DFT results

Q: What does HSE06 give for HgF2 (Pnma) (+2% uniaxial strain along [100])?
A: The largest F–ligand distance in the first coordination shell is 2.464 Å and the mean transverse normal strain is -1.471 %.

Q: What does HSE06 give for F4SbTl (C2) (-1% (001) biaxial strain)?
A: The largest F–ligand distance in the first coordination shell is 2.076 Å.

Q: What does r2SCAN give for BeHF (I212121) (-2% biaxial strain in the (100) plane)?
A: The largest F–ligand distance in the first coordination shell is 1.544 Å and the strain perpendicular to the (100) plane is 0.049 %.

Q: What does PBEsol give for EuFMnSb (Pmmn) (external pressure of 3 GPa)?
A: The largest F–ligand distance in the first coordination shell is 2.468 Å and the ΔV/V is -4.632 %.

Task: estimate the r²SCAN+D3(BJ) result for AuF2 (Cmce) (-2% uniaxial strain along [001]).
Answer: largest F–ligand distance in the first coordination shell 2.088 Å and mean transverse normal strain 0.796 %

Q: What does r²SCAN+D3(BJ) give for BiF12MgSb (P1)?
A: The largest F–ligand distance in the first coordination shell is 2.070 Å.

Task: estimate the r2SCAN result for Ca5B3O9F (Cm) (at 8 GPa).
Answer: largest F–ligand distance in the first coordination shell 2.356 Å and ΔV/V -6.935 %

Task: estimate the r²SCAN+rVV10 result for F2NiO2 (P-1) (under uniaxial strain of +1.2% in the [010] direction).
Answer: largest F–ligand distance in the first coordination shell 1.952 Å and mean transverse normal strain -0.296 %